Simulation summary

Ta3Sb (Pm-3n), (100) surface / r2SCAN meta-GGA / work function Φ 3.85 eV